Simulation summary

TiO$_{2}$ (rutile, 16 f.u.) with Be-for-Ti substitution (×1) and interstitial Be (×1), lowest arrangement found, stress-free, space group C2/m, the ideal rutile cell's axes a ≤ b, single domain at 0 K and fixed strain by r2SCAN+rVV10 with PBEsol's Born charges and ε∞ (remark: this method missed its lab check; the rutile cell is partly reconstructed; the rutile cell can't hold a distortion that may lower it; undoped rutile TiO2 comes out much too soft) => mean static relative permittivity 145, static dielectric constant along a 80.2, total (electronic + ionic) dielectric constant along b 143, static dielectric constant along c 213
(100) germanium with a 2×1 dimer reconstruction and every dimer atom singly F-terminated, etch step (*Ge)2GeF2 + HF(g) → (*Ge)GeF3 + *GeH (HF breaking the Ge-Ge back bond; once the site has reacted with 1 F2), 1.28 nm² cell by transition-state theory on HSE06-D3(BJ)//r2SCAN+rVV10 with a ωB97M-V cluster correction (remark: r2SCAN+rVV10 missed its lab check on barriers) => log10 of the reaction rate per free site in s⁻¹ from the gas phase at 1 Torr and 25 °C -19.8, log10 of the reaction rate per free site in s⁻¹ from the gas phase at 1 Torr and 250 °C -9.8, log10 of the reaction rate per free site in s⁻¹ from the gas phase at 1 Torr and 600 °C -4.4, log10 of the rate constant in s⁻¹ for reaction from the adsorbed state at 25 °C -17.5, log10 of the rate constant in s⁻¹ for reaction from the adsorbed state at 250 °C -4.3, log10 of the rate constant in s⁻¹ for reaction from the adsorbed state at 600 °C 2.7